crystal, system, functional, remark, axial ¹⁹⁵Pt hyperfine coupling b (A∥ = a + 2b) [MHz]
tetragonal SrTiO3, "Pt_Ti, charge +1, spin 1/2, about C1 symmetry, nucleus: Pt with 6 O at 1.93 to 1.99 Å, part of the defect and with the most spin", r2SCAN on HSE06 geometries, "transition-metal guests' couplings missed their lab check; some of the distortion may be the host's own; the orbital term is left out, and may be large; in a test radical the isotropic part was over 25% off the all-electron value", -175